First-principles data

| compound | space group | system | theory | remark | result |
|---|---|---|---|---|---|
| CdCo$_2$F$_6$ | No. 162 | (10$\bar{1}$0) face, 9.0 Å film | hybrid DFT (HSE06) | - | electron affinity (EA) 3.32 eV |
| Ti$_2$TaCu$_6$ | No. 191 | - | DFT-PBEsol | - | average volume per atom 13.0 Å³/atom |
| Ir$_6$Zn$_5$Ge | No. 65 | neutral zinc vacancy (V$_{\mathrm{Zn}}$) (site 3 of 3), 36-atom cell, from the pure elements | DFT (r2SCAN) | - | E$_f$ 2.60 eV |
| epsilon-InSe | - | sheet, 1 layer | optB88-vdW | - | IP 6.19 eV |
| RhSbO$_4$ | No. 14 | - | BLYP | - | directional harmonic mean hole mass ⟨1/m$_h$*⟩⁻¹ 2.587 m_0 |
| Zr$_3$Sn | No. 221 | - | hybrid DFT (HSE06) | - | D(E) averaged from about 0.2 eV below to about 0.2 eV above E$_F$ 0.778 states/eV per atom; avg. Fermi velocity v$_F$ 3.501 10⁵ m/s |
| NpS$_2$ | No. 129 | (001) face, 7.5 Å film | DFT-PBEsol | - | E$_{surf}$ 0.61 J/m^2 |
| VCo$_3$ | No. 221 | gold dopant on a cobalt site (Au$_{\mathrm{Co}}$), 1 in 24 | DFT-PBEsol | - | substitutional energy 1.05 eV |
| K$_4$Na$_2$AsBi | No. 187 | selenium dopant on a bismuth site (Se$_{\mathrm{Bi}}$), 1 in 4 | BLYP | doubtful | total magnetization of the cell 0.091 Bohr magnetons; maximum site-projected spin moment 0.003 Bohr magnetons |
| ordered In$_{0.125}$Ga$_{0.75}$Al$_{0.125}$N | No. 156 | neutral gallium vacancy (V$_{\mathrm{Ga}}$) (site 2 of 6), 48-atom cell, from the pure elements | DFT-PBEsol | - | E$_f$ 7.19 eV |
| Hf$_2$NiCu$_3$Ga$_2$ | No. 156 | - | DFT-PBEsol | - | calculated E$_{gap}$ 0.00 eV |
| ZrAu$_2$Ga | No. 225 | (110) face, 9.3 Å film | r2SCAN+SOC | - | D(E) averaged from about 0.2 eV below to about 0.2 eV above E$_F$ 0.643 states/eV per atom |